Mg-Y-Rh compound MgYRh (P-62m), (10-10) surface plane, 12.5 Å film by HSE06 (remark: doubtful: it includes the strain energy of another functional's geometry) → surface formation energy 1.15 J/m²
Mn2ZnC (manganese zinc carbide) (R3m), (11-20) surface plane, 5.6 Å film by r2SCAN (remark: doubtful) → surface formation energy 1.87 J/m²
Mn3Si (manganese silicide) (Pmmn), (100) surface plane, 10.2 Å film by PBEsol (remark: doubtful) → surface formation energy 2.32 J/m²
SrCa4Ag2 (P21/m), (001) surface, 8.2 Å film by r2SCAN → surface formation energy 0.53 J/m²
YScCu2Ga2 (P-3m1), (11-20) surface, 4.2 Å film by r2SCAN+D3(BJ)-ATM (remark: doubtful: it includes the strain energy of another functional's geometry) → surface formation energy 1.75 J/m²
Bi2AsTe (R-3m), (10-10) surface, 6.5 Å film by HSE06 (remark: doubtful: it includes the strain energy of another functional's geometry) → surface formation energy 0.35 J/m²
Co-Ni-Cu compound Co4NiCu (P3m1), (11-20) surface plane, 6.1 Å film by HSE06 (remark: doubtful: it includes the strain energy of another functional's geometry) → surface formation energy 1.62 J/m²
Rh-Pt-Al compound RhPt4Al5 (P4/m), (110) surface plane, 4.8 Å film by MACE-MPA-0 (machine-learned potential) → surface formation energy 1.70 J/m²
Cu2MnSiS4 (100) (I-42m), 13.2 Å film by PET-OMat-S (machine-learned potential) → surface formation energy 0.86 J/m²
Gd-Hg compound GdHg (Pm-3m), (110) surface plane, 15.7 Å film by HSE06 (remark: doubtful: it includes the strain energy of another functional's geometry) → surface formation energy 0.91 J/m²
Cd4ZnSeTe4 (100) (I-4m2), 9.0 Å film by r2SCAN+SOC (remark: doubtful: it includes the strain energy of another functional's geometry) → surface formation energy 0.28 J/m²
La-Co-Pd compound La6Co2Pd (P-31m), (11-20) surface plane, 3.5 Å film by PBEsol → surface formation energy 0.92 J/m²
Sc2Ag3Ga2 (Cmmm), (110) surface, 12.0 Å film by r2SCAN → surface formation energy 1.22 J/m²
NbSe4 (niobium selenide) (P4/mcc), (100) surface plane, 17.6 Å film by HSE06 (remark: doubtful: it includes the strain energy of another functional's geometry) → surface formation energy 0.10 J/m²
VFe4AlSi2 (R-3m), (11-20) surface, 9.8 Å film by PBEsol → surface formation energy 2.83 J/m²
MgYPt2Si2 (magnesium yttrium platinum silicide) (P-3m1), (11-20) surface plane, 8.4 Å film by r2SCAN → surface formation energy 1.49 J/m²
MnAg3S4 (manganese silver sulfide) (I-42m), (100) surface plane, 8.4 Å film by HSE06 (remark: doubtful: it includes the strain energy of another functional's geometry) → surface formation energy 0.30 J/m²
La-Au-Sn compound LaAuSn (F-43m), (110) surface plane, 9.7 Å film by LDA (remark: doubtful: it includes the strain energy of another functional's geometry) → surface formation energy 1.24 J/m²
FeTeO3F (P21/c), (001) surface, 18.5 Å film by r2SCAN (remark: not the ground state) → surface formation energy 1.30 J/m²
SrZnOTe (11-20) (P63mc), 4.2 Å film by HISS (remark: doubtful: it includes the strain energy of another functional's geometry) → surface formation energy 0.41 J/m²
Mg-Rh-Au-Ag compound Mg4RhAu2Ag (R-3m), (11-20) surface plane, 11.3 Å film by PET-MAD-S 1.6 (machine-learned potential) → surface formation energy 1.10 J/m²
Fe-Co-Ni compound FeCoNi2 (P-3m1), (10-10) surface plane, 6.4 Å film by HSE06 (remark: doubtful: it includes the strain energy of another functional's geometry) → surface formation energy 1.54 J/m²
Cu2GeSeTe2 (100) (Imm2), 8.5 Å film by PBEsol → surface formation energy 0.41 J/m²
ZrPdGe (Pnma), (001) surface, 15.4 Å film by MS-B86bl (remark: doubtful: it includes the strain energy of another functional's geometry) → surface formation energy 2.21 J/m²